Crystal; Symmetry; Theory; Remark; ΔE_mix vs. I4mm SrPd2SnP and I4mm SrPd2SnAs [meV atom⁻¹]
Sr3Pd6Sn3As2P; Fmm2; SOGGA; doubtful: it includes the strain energy of another functional's geometry; -3.373